Calculated properties

crystal, symmetry, system, theory, μ_n (photodiode) [cm²/Vs], μ_p in the photodiode [cm²/Vs]
InY2SbO7, Imma, "wavelength: 248, thickness: 2000, diameter: 50, bias: 3, gap: HSE06, bands: semilocal", AMSET (on r2SCAN's bands), 62.7, 10.0
CdGaAsS, R3m, "wavelength: 530, thickness: 600, diameter: 10, bias: 0.5, gap: HSE06, bands: semilocal", AMSET (on r2SCAN's bands), 1694.0, 212.3
Cd4SeS3, P-43m, "wavelength: 405, thickness: 500, diameter: 20, bias: 1.2, gap: HSE06, bands: semilocal", AMSET (on r2SCAN's bands), 332.9, 20.6
KLiZn2As2, P-3m1, "wavelength: 630, thickness: 600, diameter: 10, bias: 0.5, gap: HSE06, bands: semilocal", AMSET (on r2SCAN's bands), 347.3, 83.3
chalcopyrite MgGeAs2, -, "wavelength: 670, thickness: 2500, diameter: 30, bias: 5, gap: HSE06, bands: semilocal", AMSET (on r2SCAN's bands), 2227.1, 388.7
CdCa2O2Cl2, C2/m, -, AMSET (on r2SCAN's bands), 20.5, 1.4
AlSiCN, Pmn2_1, "wavelength: 248, thickness: 2000, diameter: 50, bias: 3, gap: HSE06, bands: semilocal", AMSET (on r2SCAN's bands), 964.2, 314.3
SnGaLaSrO6, Pc, "wavelength: 193, thickness: 2000, diameter: 50, bias: 3, gap: HSE06, bands: semilocal", AMSET (on r2SCAN's bands), 73.0, 5.4
PbSr3S4, Pm-3m, "wavelength: 580, thickness: 500, diameter: 5, bias: 0, gap: HSE06, bands: semilocal", AMSET (on r2SCAN's bands), 132.9, 103.6
In2MgS4, Fd-3m, "wavelength: 248, thickness: 2000, diameter: 50, bias: 3, gap: HSE06, bands: semilocal", AMSET (on r2SCAN's bands), 69.6, 6.7
RuAs4, P2_1/c, "wavelength: 980, thickness: 1000, diameter: 20, bias: 1, gap: HSE06, bands: hse06", AMSET (on HSE06's bands), 330.2, 367.6
Cu2Se, P2_1/c, "wavelength: 980, thickness: 1500, diameter: 20, bias: 2, gap: HSE06, bands: hse06", AMSET (on HSE06's bands), 106.9, 121.6